First-principles data

Crystal & Space group & Theory & Bulk modulus B$_{0}$ [GPa] \\
\hline
Ag1 Cl4 In1 & I-4 & DFT (LDA) & 18 \\
RbK2TlBr4 & P2/m & DFT-PBEsol & 16 \\
SrS$_{3}$ (strontium trisulfide) & P$\bar{4}$2$_{1}$m, tetragonal & DFT-PBEsol & 46 \\
cubic perovskite barium metasilicate & Pm$\bar{3}$m, cubic & AFQMC & 212 \\